DFT results

We ran r²SCAN on IrSr3 (space group Pnma) and found that its spin polarisation of the current, negative for the minority spin is 0.00 %, its lowest plasma frequency of any direction is 1.84 eV, its highest plasma frequency of any direction is 2.55 eV, its resistivity times mean free path is 39.6 10⁻¹⁶ Ω m², its resistivity times mean free path, along the best axis is 30.1 10⁻¹⁶ Ω m² and its resistivity times mean free path, along the worst axis is 50.9 10⁻¹⁶ Ω m². When PtPb2O6 (space group P42/mnm) is calculated with r²SCAN, the net magnetic moment is 0.00 μB/atom. When orthorhombic indium tungstate is calculated with HSE, the calculated least direct gap is 6.18 eV. We ran r²SCAN on GaPd5As (space group P4/mmm) and found that its net magnetic moment is 0.00 μB/atom. When AlCdSbTe (space group R3m) is calculated with HSEsol, of the electrons alone, at long wavelengths, the birefringence is 0.038 and the refractive index is 2.954. When dolomite-type barium titanium borate (start: r²SCAN) is calculated with GW (G0W0 from r2SCAN), the calculated band gap is 5.06 eV. We ran G0W0 from r2SCAN on Cu4YSi3 (space group P4/mmm) and found that its lifetime of electrons at 2 eV by G0W0 is 14.1 fs, its inelastic mean free path of electrons at 2 eV by G0W0 is 7.4 nm, its inelastic mean free path of electrons at 5 eV by G0W0 is 2.1 nm, its lifetime of holes at 2 eV by G0W0 is 9.3 fs and its inelastic mean free path of holes at 2 eV by G0W0 is 3.6 nm. When the (110) surface of TiWCu (space group P4/nmm) is calculated with r²SCAN, the surface energy is 2.47 J/m2. When the (104) surface of DyFe2B2 (space group I4/mmm) is calculated with r²SCAN, the surface energy is 2.18 J/m2. When RuCo5La12 (space group C2/m) is calculated with r2SCAN+rVV10, the volume is 30.0 Å³/atom. We ran r²SCAN on a GaTi4C2(023) slab (space group Cmcm) and found that its work function is 3.76 eV. When Sn4ZnTc (space group I4/mcm) is calculated with r²SCAN, the net magnetic moment is 0.00 μB/atom. When Ti2ScN3 (space group P-3m1) is calculated with phonons alone in r2SCAN, at 300 K, the mean free path of electrons at 300 K in r2SCAN, with any correction for spin-orbit coupling is 4.8 nm and the phonon-limited resistivity at 300 K in r2SCAN, with any correction for spin-orbit coupling is 27.20 μΩ cm. When Sc8OsPt2 (space group C2/m) is calculated with the bands' velocities (r2SCAN, with PBEsol's spin-orbit correction), the plasma energy in r2SCAN, with any correction for spin-orbit coupling is 1.84 eV. When the (100) surface of Sc3MgO (space group Pm-3m) is calculated with r²SCAN, the surface energy is 1.26 J/m2. We ran HSE on BiAlCdTe (space group Pmn21) and found that its calculated least direct gap is 0.71 eV. We ran r2SCAN, from the Fermi surface on AlBa5I4 (space group I4/m) and found that its mean plasma frequency is 1.79 eV. We ran r²SCAN on ZnSO4 (zinc sulphate) (space group Pnma) and found that its shear modulus is 39 GPa and its Young's modulus is 101 GPa. We ran r²SCAN on the (110) surface of tetragonal SiS2 (space group I-42d) and found that its surface energy is 0.67 J/m2. We ran r²SCAN on Ti5In2Sn (space group I4/mmm) and found that its volume is 18.6 Å³/atom. We ran r2SCAN+rVV10 on a CaCu5-type Cu5Sr(11-20) slab (space group P6/mmm) and found that its work function is 3.72 eV. When Cr3Mn3O8 (space group C2/m) is calculated with r2SCAN+U, the shear modulus is 61 GPa and the Young's modulus is 164 GPa. We ran r2SCAN+rVV10 on a Tl3CdSr4(101) slab (space group I4/mmm) and found that its work function is 2.76 eV. We ran r²SCAN on Ag2SrGeS4 (space group I-42m) and found that its density is 4.65 g/cm³ and its cohesive energy is 3.78 eV/atom. In experiments on Ag2SrGeS4 (I-42m), the density is 4.688 g/cm³ (tetragonal, calculated from X-ray cell).